Compound; System; Theory; Remark; Result
the gas-phase reaction BH2OC(CF3)(CHC(CF3)(O)) → BHOC(CF3)(CHC(CF3)(O)) + H; -; r2SCAN+rVV10//PBE0-D3(BJ); not checked against measurements; enthalpy change for the reaction at 298 K 178.1 kJ/mol
gas-phase reaction Al(N(CH3)2)2(acac) → Al(N(CH3)2)(acac) + N(CH3)2; acac: acetylacetonate; ωB97M(2)//PBE0-D3(BJ); not checked against measurements; enthalpy change for the reaction at 298 K 370.8 kJ/mol
the gas-phase reaction InH2(tBu) → InH3 + Me2C=CH2; -; r2SCAN-D4//PBE0-D3(BJ); not checked against measurements; ΔH(298 K) of reaction 69.4 kJ/mol
the gas-phase reaction Al(hfac)Cl2 → AlCl2 + hfac; hfac: hexafluoroacetylacetonate; RPBE//PBE0-D3(BJ); not checked against measurements; enthalpy change for the reaction at 298 K 492.0 kJ/mol
the gas-phase reaction SnCl3(StBu) → SnCl3(SH) + Me2C=CH2; -; ωB97M(2)//PBE0-D3(BJ); not checked against measurements; ΔH(298 K) of reaction 87.1 kJ/mol
gas-phase abstraction pathway from MoF6 + SiCl3 to MoF5 + SiCl3F; -; r2SCAN-D4//ωB97X-D3(BJ); the same calculation in ωB97M-V missed its lab check on transition metals' reaction enthalpies; molar reaction enthalpy ΔrH at T = 298 K -214.8 kJ/mol
the gas-phase protolysis In(CH3)3 + HCOOH → In(HCOO)(CH3)2 + CH4; -; PW6B95-D3(BJ)//ωB97X-D3(BJ); -; molar reaction enthalpy ΔrH at T = 298 K -165.3 kJ/mol
the gas-phase reaction HfI4 + cyclo[OSiH2OSiH2] → Hf(OSiH2OSiH2I)I3; "second reactant: a molecular model of a siloxane ring of two Si; surface modeled: silica"; ωB97M-V//ωB97X-D3(BJ); "not checked against measurements; the new group bends back onto the metal, which a surface may not allow; the bond is only partly broken in the product"; "molar reaction enthalpy ΔrH at T = 298 K -130.4 kJ/mol; ΔG_rxn (100 °C, 1 bar) -77.3 kJ/mol; ΔG_rxn (200 °C, 1 bar) -61.9 kJ/mol; ΔG_rxn (300 °C, 1 bar) -46.6 kJ/mol; ΔG_rxn (400 °C, 1 bar) -31.3 kJ/mol"
the gas-phase reaction Si(CH3)3(N(C(CH3)(NCH3))(CH3)) → Si(CH2)(CH3)(N(C(CH3)(NCH3))(CH3)) + CH4; -; CCSD(T)//PBE0-D3(BJ); not checked against measurements; enthalpy change for the reaction at 298 K 170.4 kJ/mol
gas-phase reaction BH2Br → BHBr + H; -; rev-vdW-DF2//PBE0-D3(BJ); not checked against measurements; enthalpy change for the reaction at 298 K 427.7 kJ/mol
gas-phase reaction Ti(N(CH3)2)3Cp → Ti(N(CH3)2)3 + Cp; -; ωB97M-V//PBE0-D3(BJ); "not checked against measurements; unsure, as CCSD(T) disagrees"; enthalpy change for the reaction at 298 K 323.7 kJ/mol
the gas-phase reaction TeH(OH) → Te + H2O; -; PBE0-D3(BJ); "not checked against measurements; spin-orbit coupling is treated only roughly"; "ΔH(298 K) of reaction 36.0 kJ/mol; reaction entropy at a temperature of 298 K and a pressure of 1 bar 99 J/(mol K)"
gas-phase reaction Al(CH3CH(CH3)O)(C2H5)2 → AlH(CH3CH(CH3)O)(C2H5) + C2H4; -; PBE0-D3(BJ); the same calculation in ωB97M-V missed its lab check; "enthalpy change for the reaction at 298 K 134.3 kJ/mol; entropy change on reaction at a temperature of 298 K and a pressure of 1 bar 148 J/(mol K)"
gas-phase reaction CoCp(CO) + SiF(OH)(OSiH3)2 → CoH(OSiF(OSiH3)2)Cp(CO); "second reactant: a molecular model of a silanol beside a fluoride; surface modeled: silica"; ωB97M-V//ωB97X-D3(BJ); "not checked against measurements; a species has a lower, rearranged form"; "molar reaction enthalpy ΔrH at T = 298 K 2.6 kJ/mol; ΔG_rxn (100 °C, 1 bar) 89.1 kJ/mol; ΔG_rxn (200 °C, 1 bar) 112.7 kJ/mol; ΔG_rxn (300 °C, 1 bar) 136.3 kJ/mol; ΔG_rxn (400 °C, 1 bar) 159.7 kJ/mol"
the gas-phase reaction Te(tBu)2 + H2O → Te(tBu)(OH) + isobutane; -; PBE0-D3(BJ); not checked against measurements; "ΔH(298 K) of reaction 17.9 kJ/mol; reaction entropy at a temperature of 298 K and a pressure of 1 bar 35 J/(mol K)"
gas-phase reaction GeEt4 + HF → GeEt3F + C2H6; -; ωB97M(2)//PBE0-D3(BJ); -; ΔH(298 K) of reaction -96.3 kJ/mol
gas-phase reaction between BCl3 and SiF2 yielding the insertion product BCl2SiClF2; -; CCSD(T)//ωB97X-D3(BJ); -; molar reaction enthalpy ΔrH at T = 298 K -141.9 kJ/mol
the gas-phase reaction AlH3(N(CH3)3) → AlH2(N(CH3)3) + H; -; ωB97M-V//PBE0-D3(BJ) in PySCF; not checked against measurements; enthalpy change for the reaction at 298 K 380.9 kJ/mol
the gas-phase reaction Nb((CH3)3CN)(N(CH3)2)3 → Nb(N(CH3)2)3 + (CH3)3CN; -; r2SCAN-D4//PBE0-D3(BJ); "not checked against measurements; a species has a lower, rearranged form"; enthalpy change for the reaction at 298 K 526.6 kJ/mol
gas-phase reaction B(OMe)3 + H2O → B(OH)(OMe)2 + MeOH; -; r2SCAN-D4//PBE0-D3(BJ); not checked against measurements; ΔH(298 K) of reaction 4.9 kJ/mol
gas-phase reaction HfCl3 → HfCl2 + Cl; -; PBE0-D3(BJ); not checked against measurements; "enthalpy change for the reaction at 298 K 507.9 kJ/mol; entropy change on reaction at a temperature of 298 K and a pressure of 1 bar 123 J/(mol K)"
formation of Rh(CH2CHCH2)(SiH2Cl)Cl(CO)2 from Rh(CH2CHCH2)(CO)2 and SiH2Cl2 by gas-phase oxidative addition; -; r2SCAN-D4//ωB97X-D3(BJ); "the same calculation in ωB97M-V missed its lab check on transition metals' reaction enthalpies; a species has a lower, rearranged form"; molar reaction enthalpy ΔrH at T = 298 K 15.3 kJ/mol
the gas-phase reaction CH3CH(CH3)CH3 → CH3C(CH3)CH3 + H; -; ωB97M-V//PBE0-D3(BJ); not checked against measurements; enthalpy change for the reaction at 298 K 400.8 kJ/mol
formation of NiHI(PF3)3 from Ni(PF3)3 and HI by gas-phase oxidative addition; -; ωB97M-V//ωB97X-D3(BJ); "this method missed its lab check on transition metals' reaction enthalpies; the path may end in a higher isomer of the product"; "molar reaction enthalpy ΔrH at T = 298 K -72.2 kJ/mol; ΔG_rxn (100 °C, 1 bar) -9.6 kJ/mol; ΔG_rxn (200 °C, 1 bar) 7.6 kJ/mol; ΔG_rxn (300 °C, 1 bar) 24.8 kJ/mol; ΔG_rxn (400 °C, 1 bar) 42.0 kJ/mol"
formation of RuH(C6H6)I from Ru(C6H6) and HI by gas-phase oxidative addition; -; CCSD(T)//ωB97X-D3(BJ) (ωB97X-V for some structures); the same calculation in ωB97M-V missed its lab check on transition metals' reaction enthalpies; molar reaction enthalpy ΔrH at T = 298 K -280.2 kJ/mol
gas-phase reaction FeCp2 + HF → FeCpF + CpH; -; PBE0-D3(BJ); not checked against measurements; "ΔH(298 K) of reaction 52.9 kJ/mol; reaction entropy at a temperature of 298 K and a pressure of 1 bar 105 J/(mol K)"
gas-phase reaction CH3N(CH3)CH2C(CH3)O → CH3C(CH2)O + N(CH3)2; -; CCSD(T)//PBE0-D3(BJ); not checked against measurements; enthalpy change for the reaction at 298 K 304.2 kJ/mol
gas-phase reaction Al(Me-amd)I2 → Al(CH3)I2 + CH3NCNCH3; Me-amd: N,N'-dimethylacetamidinate; r2SCAN+rVV10//PBE0-D3(BJ); not checked against measurements; enthalpy change for the reaction at 298 K 280.0 kJ/mol
the gas-phase ligand exchange Co(tmeda)Cl2 + Si2H6 → CoH(tmeda)Cl + SiH3SiH2Cl; tmeda: tetramethylethylenediamine; ωB97M-V//ωB97X-D3(BJ); not checked against measurements; "molar reaction enthalpy ΔrH at T = 298 K 95.0 kJ/mol; ΔG_rxn (100 °C, 1 bar) 85.0 kJ/mol; ΔG_rxn (200 °C, 1 bar) 82.1 kJ/mol; ΔG_rxn (300 °C, 1 bar) 79.1 kJ/mol; ΔG_rxn (400 °C, 1 bar) 76.0 kJ/mol"
gas-phase reaction Ti(NEtMe)4 + HF → TiF(NEtMe)3 + HNEtMe; -; PBE0-D3(BJ); not checked against measurements; "ΔH(298 K) of reaction -112.0 kJ/mol; reaction entropy at a temperature of 298 K and a pressure of 1 bar 28 J/(mol K)"
gas-phase reaction ScEt3 → ScHEt2 + C2H4; -; PBE0-D3(BJ); not checked against measurements; "ΔH(298 K) of reaction 132.1 kJ/mol; reaction entropy at a temperature of 298 K and a pressure of 1 bar 146 J/(mol K)"
gas-phase abstraction pathway from WCl5 + SiH3 to WCl4 + SiH3Cl; -; PW6B95-D3(BJ)//ωB97X-D3(BJ); "the same calculation in ωB97M-V missed its lab check on transition metals' reaction enthalpies; strong spin-orbit coupling is left out"; molar reaction enthalpy ΔrH at T = 298 K -193.9 kJ/mol